Q: What does r2SCAN with HSE06 band edges give for Sc at the Mg position in magnesium thioaluminate [Pnma] (in the growth that favours it most) (remark: further charges may be stable)?
A: The charge-state +1 formation energy (EF at the VB maximum) is -2.51 eV and the charge-state -1 formation energy (EF at the VB maximum) is 4.80 eV.